First-principles data

At the HSEsol level, the marcasite-type iron diselenide (010) surface (space group Pnnm) (8.7 Å thick layer) (remark: doubtful) shows a calculated Eg (direct) of 1.048 eV.